Computed values

Formula  Space group  Functional  Remark  Net moment [μB/atom]
monoclinic MoN3Na3  Cc  r²SCAN  -  0.0
cubic CaH6NaPd  F-43m  r²SCAN  -  0.0
hexagonal Ga3Ir  P63/mmc  r²SCAN  -  0.0
CaBiO2Br  I4mm  r²SCAN  -  0.0
trigonal IO6ScSe  P3  r²SCAN  -  0.0
monoclinic Al4InK3Te8  Cc  r²SCAN  -  0.0
LiTi2Ru3  P-3m1  r²SCAN  -  0.0
rhombohedral LiMoN2  R3m  r²SCAN  the magnetic order is undecided  0.1
RuCu2Ga3  Cmmm  PBE  -  0.0
Er4HgSn4Se11  C2/m  PBEsol  4f moments left out  0.0
orthorhombic In4N2Sr5  Immm  r2SCAN+rVV10  -  0.0
cubic Br3La3Si  Pm-3m  r2SCAN+rVV10  -  0.0
tetragonal ordered LiI0.4Br0.6  I4/mmm  r2SCAN+D4  -  0.0
tetragonal FeIr4Mn  P4/mmm  r²SCAN  -  0.0
orthorhombic H2O (water)  Pca21  r2SCAN+rVV10  -  0.0
rhombohedral AgSb3SnTe3  R3m  LDA  -  0.0
rhombohedral Mo6NaS6Se2  R-3  r²SCAN  the magnetic order is undecided  0.1
cubic H3NaRh  Pm-3m  r²SCAN  -  0.0
orthorhombic AlCsF6Mg  Imma  HSE06  -  0.0
cubic OPbRa3  Pm-3m  r2SCAN+rVV10  -  0.0
orthorhombic CaPRh  Pnma  BEEF-vdW  -  0.0
hexagonal AsRbSn  P63mc  r2SCAN+rVV10  -  0.0
Y2ZrMoO8  P4/nbm  HSE06  -  0.0
tetragonal SnTeY  P4/nmm  r²SCAN  -  0.0